Task: estimate the r2SCAN result for PdAu6 (R-3m).
Answer: formation energy per atom -0.03 eV per atom

Task: estimate the vdW-DF3-opt2 result for Hg2Sb3Cl (C2/c).
Answer: formation energy per atom -0.18 eV per atom